{"formula": "Si in place of one Rh atom in the top plane of the Rh(111) surface", "xc": "BEEF-vdW on rescaled rev-vdW-DF2 geometries", "remark": "the same calculation in rev-vdW-DF2 missed its lab check on pure metals", "substitution energy (Si taken from solid Si, Rh returned to solid Rh) [eV]": -1.71, "segregation energy (from the like site 4.3 Å deep, negative if this site is favored) [eV]": -0.55}
{"formula": "zircon-type ZrSiO4", "case": "P_Si", "xc": "HSE06", "remark": "the host's gap may be too narrow; this method missed its lab check", "transition level above valence band (+1/-1) [eV]": 5.63, "transition level below conduction band (+1/-1) [eV]": 0.81}
{"formula": "freestanding (-111)-oriented monoclinic ZrO2 (P21/c) thin film with a thickness of 5 cation layers", "case": "with 1 H2O taken up on each face per 44 Å² cell", "xc": "LDA on r2SCAN+rVV10 geometries", "remark": "not checked against measurements; sensitive to the arrangement of H", "magnitude of the difference between its faces' vacuum levels [eV]": 0.00}
{"formula": "polar orthorhombic HfO2 (space group 29) with cation-site Fe at 12.5% and compensating O vacancies on 3.12% of the O sublattice", "case": "stress-free, one quasi-random Hf28Fe4O62 cell", "xc": "r2SCAN+rVV10", "effective coordination number of Fe": 5.2, "mean bond length of Fe [Å]": 2.005, "effective coordination number of Hf": 6.5, "mean bond length of Hf [Å]": 2.119, "effective coordination number of O": 3.3, "mean bond length of O [Å]": 2.106}